Computed values

Formula  Space group  Functional  Formation energy referenced to the R-3 phases of Sc4Ti3O12 and Sc4Zr3O12 [meV/atom]
Sc4Zr2TiO12  R-3  DFT-PBE  21.41